{"formula": "monoclinic Pt₃Si", "case": "bismuth-for-silicon substitution (BiSi), 1 in 8", "xc": "PBEsol", "substitution energy [eV]": 3.21}
{"formula": "beta-YbBO₃", "case": "gallium-for-boron substitution (GaB), 1 in 8", "xc": "TPSS", "remark": "doubtful: it includes the strain energy of another functional's geometry", "substitution energy [eV]": 2.83}